Task: estimate the HSE06 result for Y2FeZnC (yttrium iron zinc carbide) (P4/mmm, #123).
Answer: lowest q = 0 optical phonon frequency ν_opt (minus sign if imaginary) 65.81 cm⁻¹

Q: What does PET-OMAD-S (machine-learned potential) give for As3Ga5In2Sb4 (Cm, #8)?
A: The lowest q = 0 optical phonon frequency ν_opt (minus sign if imaginary) is 37.91 cm⁻¹.